Calculated properties

## α-Ga2O3(0001) surface, 6.7 Å slab
DFT (PBEsol) results
E_vac − E_VBM: 7.21 eV

## ordered Al0.5Ga0.5As(010) surface (space group Cm), 7.9 Å slab
rSCAN results
E_vac − E_VBM: 5.69 eV

## MgZnCd3O5 (space group Cm)
PBE+D3 results
remark: doubtful: it includes the strain energy of another functional's geometry
excess enthalpy over a mechanical mixture of Cm MgZn4O5 and Cm MgCd4O5: 8.458 meV per atom

## TeSe11 (space group C2)
DFT-LDA results
remark: doubtful: it includes the strain energy of another functional's geometry
ΔE_mix vs. P3121 Te and P3121 Se: 0.411 meV per atom

## YInAl6O12 (space group P1)
DFT (PBE) results
conduction-band effective mass: 0.37 m0

## ordered Sn0.5Ge0.5 (space group R-3m)
DFT (PBEsol) results
atomic volume: 30.0 Å3/atom

## cubic GaN(110) surface, 9.7 Å slab
HSE06@PBE results
calculated band gap: 2.62 eV
lab value: bulk GaN (zincblende, F-43m): band gap = 3.3 eV (0 K)

## Ga(010) surface (space group Cmce), 3.9 Å slab
PBE+rVV10L results
remark: doubtful
DOS within ~0.2 eV of EF: 0.372 states/eV per atom